DFT results

Crystal	Symmetry	System	Theory	Remark	Result
Zn₈MoTe₇O₃₂(021) slab	C2	-	r2SCAN	-	surface energy γ 0.8 J m-2
LaNbGe3	P63/mmc	-	r2SCAN+rVV10	-	modulus of elasticity in shear 70 GPa; modulus of elasticity in tension 174 GPa
Ir₇Sn₄B₃	P6₃/m	-	r2SCAN	-	elongation of the Wulff polyhedron 1.55; Wulff shape flatness 1; proportion of the equilibrium particle surface occupied by the dominant facet type 50.1 %; average surface energy γ_avg of the Wulff particle 1.55 J m-2; formation energy of a 5 nm nanoparticle -0.115 eV atom⁻¹; degree of sphericity of the equilibrium crystal habit 0.93
Be₈Sn₈SbAs₁₂P₃(112̄) slab	C2	-	r2SCAN	may be polar	surface energy γ 0.9 J m-2
Zn₇Sn₈BiAs₁₆	P1	-	HSEsol	-	mean atomic volume 25 Å^3/atom
6H-caesium manganese fluoride	-	gap: HSE06, wavelength: 589, thickness: 500	r2SCAN+U with independent particles and HSE06's gap	-	polarization anisotropy of the absorption onset 0.09 eV; α(589 nm) 0.00 per μm; theoretical maximum solar cell efficiency for a film 500 nm thick 0.0 %; ion-clamped dielectric constant within the independent-particle approximation (IPA) 2.42; ν_d 73.7
Ag₂InGaS₄(211) slab	I4̄	-	r2SCAN+rVV10	-	surface energy γ 0.7 J m-2
Ni₉O₁₀	P1̄	-	r2SCAN	-	ΔH_f -1.1 eV atom⁻¹